[r²SCAN on HSE06 geometries] ordered Hf₀.₅Zr₀.₅O₂ in Pc, C-for-O substitution adjacent to a La-for-Hf substitution, polar orthorhombic phase, Hf and Zr in alternate (001) planes, charge 0, spin 1/2, on the O site with 2 Hf and 2 Zr at a mean 2.19 Å, about C1 symmetry, nucleus: O with 2 Hf at 2.02 to 2.23 Å and 1 Zr at 2.14 Å, 2.83 Å from the atom with the most spin (remark: this charge is never the stable one): quadrupole coupling eQVzz/h of ¹⁷O = 1.62 MHz, net spin on the atom (in its Voronoi cell) = 0.027 electrons
[DFT-HSE06] theta-Al₂O₃, Hf-for-Al substitution adjacent to a Si-for-Al substitution, charge +1, spin 1/2, on the Al site with 4 O at a mean 1.77 Å and the Al site with 6 O at a mean 1.93 Å, about Cs symmetry, nucleus: O with 1 Si at 1.63 Å and 2 Al at 1.97 Å, 3.4 Å from the atom with the most spin (remark: this charge is never the stable one): net p spin on the atom (in its PAW sphere) = 0.008 electrons
[r²SCAN+rVV10] short-circuited ZrN(111)/Zn₀.₆₇Mg₀.₃₃O(0001)/ZrN(111) capacitor with a wurtzite film and N-terminated electrodes, thickness 8 cation layers, zigzag-chain ordering of the minority cation, B1-ZrN strained to the film's in-plane lattice, single domain, abrupt interfaces, P pointing from the first layer to the last (remark: not checked against measurements; an electrode reconstructed): mean cation Bader charge in cation plane 1 = 1.39 e, mean cation Bader charge in cation plane 2 = 1.40 e, mean cation Bader charge in cation plane 3 = 1.41 e, mean cation Bader charge in cation plane 4 = 1.41 e, mean cation Bader charge in cation plane 5 = 1.41 e, mean cation Bader charge in cation plane 6 = 1.41 e
[r²SCAN on r²SCAN+rVV10 geometries] ZnSnO₃ in the amorphous state, one H2O molecule (remark: not checked against measurements; a learned potential made the glass; for the intact gas, which may also react with the glass; in some cells the energy may include a settling of the glass, or a lower site may be missing): solution energy at the lowest site (from the free gas, negative if bound, median over 3 cells) = -0.28 eV